First-principles data

Crystal  Case  Functional  Remark  Eigenvalue of A(²⁹Si) closest to zero [MHz]  Intermediate-magnitude principal value of the ²⁹Si hyperfine tensor [MHz]  Largest-magnitude principal value of the ²⁹Si hyperfine tensor [MHz]
m-HfO₂  Si_Hf–Hᵢ complex, charge 0, spin 1/2, about C1 symmetry, nucleus: Si with 3 O at 1.64 to 1.67 Å, part of the defect and with the most spin  DFT-HSE06  this charge is never the stable one; the isotropic part lacks core polarization  -1047  -1049  -1216